Calculations on the mean spectrum of 64 random O atoms in amorphous InGaZnO4 of low density (5.53 g/cm³) (defect-free, 1 eV broadening, energy scale calibrated to ZnO's measured peak) with LAK with a full core hole on r2SCAN geometries (remark: not checked against measurements; a learned potential made the glass) yield a peak cross-section of the O K-edge absorption (the only peak) of 0.92 Mb.